Calculated properties

AgInGeSe4 [I-4], +1.5% uniaxial strain along [001], other dimensions held | r2SCAN | wavenumber of the lowest-lying optical phonon at the Brillouin zone centre (negative if imaginary): 45.80 cm-1
Mg2Cd3S3Se2 [R3m], -1.5% biaxial strain in the (0001) plane | r2SCAN | wavenumber of the lowest-lying optical phonon at the Brillouin zone centre (negative if imaginary): 25.59 cm-1
Na2SnSTe2 [P3m1] | PBEsol | wavenumber of the lowest-lying optical phonon at the Brillouin zone centre (negative if imaginary): 40.41 cm-1
Ta3NbCo4Ge4 [P-43m], +1% uniaxial strain along [110], other dimensions held | PBEsol | wavenumber of the lowest-lying optical phonon at the Brillouin zone centre (negative if imaginary): 118.8 cm-1